DFT results

compound & system & theory & remark & thermodynamic threshold energy at 0 K [eV] \\
\hline
the gas-phase dissociative ionization e⁻ + La(iPrCp) → La + iPrCp⁺ (rearranged) + 2 e⁻ & - & B2GP-PLYP-D3(BJ)//ωB97X-D3(BJ) & not checked against measurements; a ground state's spin is unsure; spin-contaminated; an atom's spin-orbit lowering may be too small & 11.25 \\
Cl atom elimination from CoCl(OH) upon gas-phase electron capture to leave the Co(OH)⁻ anion & - & r²SCAN-D4//ωB97X-D3(BJ) & not checked against measurements & 3.34 \\
Br atom elimination from CoOBr upon gas-phase electron capture to leave the CoO⁻ anion & - & B2GP-PLYP-D3(BJ)//ωB97X-D3(BJ) & not checked against measurements; a ground state's spin is unsure & 2.21 \\
gas-phase dissociative ionization e⁻ + HfCl3(Me-amd) → HfCl3⁺ + Me-amd + 2 e⁻ & Me-amd: N,N'-dimethylacetamidinato & PBE0-D3(BJ)//ωB97X-D3(BJ) & not checked against measurements & 12.80 \\
dissociative ionization of gaseous SrO by electron impact to give Sr + O⁺ + 2 e⁻ & - & PBE0-D3(BJ)//ωB97X-D3(BJ) & not checked against measurements & 18.06 \\
gas-phase ion-pair dissociation e⁻ + TaOI$_2$ → TaI$_2$⁺ + O⁻ + e⁻ & - & B2GP-PLYP-D3(BJ)//ωB97X-D3(BJ) & not checked against measurements & 14.16 \\
the gas-phase dissociative electron attachment e⁻ + SeBr → Se⁻ + Br & - & ωB97M-V//ωB97X-D3(BJ) & not checked against measurements & 0.25 \\
I atom elimination from ZrI$_2$ upon gas-phase electron capture to leave the ZrI⁻ anion & - & B2GP-PLYP-D3(BJ)//ωB97X-D3(BJ) & not checked against measurements; spin-contaminated & 2.87 \\
Cl atom elimination from ZrCl(NH$_2$)$_2$ upon gas-phase electron capture to leave the Zr(NH$_2$)$_2$⁻ anion & - & PBE0-D3(BJ)//ωB97X-D3(BJ) & not checked against measurements & 5.03 \\
the gas-phase dissociative electron attachment e⁻ + InMe(OMe) → In(OMe)⁻ + CH3 & - & PBE0-D3(BJ)//ωB97X-D3(BJ) & not checked against measurements & 0.45 \\
gas-phase dissociative ionization e⁻ + MoO2MeCl → MoO2Me + Cl⁺ + 2 e⁻ & - & r²SCAN-D4//ωB97X-D3(BJ) & not checked against measurements & 17.66 \\
gas-phase ion-pair formation e⁻ + AuMe(PF3) → Au(PF3)⁺ + CH3⁻ + e⁻ & - & PBE0-D3(BJ)//ωB97X-D3(BJ) & not checked against measurements & 10.59 \\
gas-phase electron-impact dissociative ionization e + GeBrI → GeI⁺ + Br + 2e & - & ωB97M-V//ωB97X-D3(BJ) & not checked against measurements & 10.47 \\
the gas-phase dissociative ionization e⁻ + Ru(Me-amd)2(CO) → Ru(Me-amd)2 + CO⁺ + 2 e⁻ & Me-amd: N,N'-dimethylacetamidinato & PBE0-D3(BJ)//ωB97X-D3(BJ) & not checked against measurements & 15.86 \\
TeO + O⁻ channel of DEA to gaseous TeO$_2$ & - & ωB97M-V//ωB97X-D3(BJ) & not checked against measurements; unsure, as CCSD(T) disagrees & 2.10 \\
gas-phase dissociative ionization e⁻ + HfCpF → HfCp + F⁺ + 2 e⁻ & - & PBE0-D3(BJ)//ωB97X-D3(BJ) & not checked against measurements & 24.25 \\